DFT results

Q: What does r2SCAN+rVV10 give for tetragonal WCaSr2O6 [No. 87]?
A: The magnetization M is 0.00 Bohr magnetons per atom.

Task: estimate the r²SCAN result for tetragonal Au4ZrSc [No. 123].
Answer: magnetization M 0.00 Bohr magnetons per atom

Q: What does BEEF-vdW, on RPBE's structures give for trigonal AlZnTmGe2(10-11) [No. 156] (slab: large)?
A: The adsorption energy ΔE_H calculated with the BEEF-vdW functional is -0.047 eV, the E_ads of CO (BEEF-vdW) is -0.63 eV and the BEEF-vdW adsorption energy difference E_ads(H) − E_ads(CO) is 0.58 eV.

Q: What does r2SCAN+rVV10 give for trigonal Mg2SrN2 [No. 164]?
A: The heat of formation is -0.94 eV/atom.